Simulation summary

HSE06 gives a neutral molybdenum-on-niobium antisite in Mo2 Nb2 W3 (space group No. 166) (28-site supercell, all Δμ = 0 relative to the elemental phases) (remark: doubtful: it includes the strain energy of another functional's geometry) a formation energy of 0.29 eV.